First-principles data

Ga2PI (R3m) by rev-vdW-DF2 => electron band mass 0.31 m_e